Sc-Zn-Ga compound Sc2ZnGa, (110)-oriented slab, approx. thickness 9 Å, Al instead of the outermost Ga
functional: HSE06
DOS within ~0.2 eV of EF: 0.643 states/eV per atom

Ba-Sr-Ir compound Ba8Sr6Ir (R-3, #148), (0001) facet, 14.1 Å thick
functional: PBEsol
surface energy per unit area: 0.32 J/m^2

Ag4Si2SeSTe4 (Cm, #8)
functional: PET-MAD-S 1.6 (machine-learned potential)
average volume per atom: 27.5 A^3/atom

Ti-Cu-Al compound TiCu6Al6 (C2/m, #12)
functional: PBEsol
DOS within ~0.4 eV of EF: 0.327 states/eV per atom